Computed values

MACE-MPA-0 (machine-learned potential) predicts that Na2TlInBr4 [P2/m] (+1.5% uniaxial strain along [100]) has a volume of 33.3 Å³ per atom. DFT (PBEsol) gives PdAl2 [P-62m, No. 189] a volume of 15.0 Å³ per atom.